First-principles data

rev-vdW-DF2 gives the surface reaction CHNC(CH3)NC(ads) + O(ads) → CNC(CH3)NC(ads) + OH(ads) on Ru(10-15) (remark: not checked against measurements) a ΔE of reaction with adsorbates at infinite separation of -0.06 eV. rev-vdW-DF2 predicts that the dissociation of adsorbed Cp into adsorbed cyclo[CCHCHCHCH] and an adsorbed H atom on Mo(111) (remark: not checked against measurements) has a ΔE of reaction with adsorbates at infinite separation of -0.03 eV.